First-principles data

formula & case & functional & remark & net growth per cycle of iridium at a deposition temperature of 100 °C [atoms/nm²] & net growth per cycle of iridium at a deposition temperature of 200 °C [atoms/nm²] \\
\hline
thermal ALD of Ir on Ir(111) from Ir(acac)3, then NH3 & doses: 10 Pa for 2 s then 100 Pa for 10 s, with 5 s purges, acac: acetylacetonate & a mean-field microkinetic model on rev-vdW-DF2 (worse than guessing on published processes) & this model missed its lab check; the model has no sink for the precursor's carbon, so any that stays limits growth; no growth of Ir, with solid C favoured; that may be false, as this functional puts deposition too far uphill & 0.00 & 0.00 \\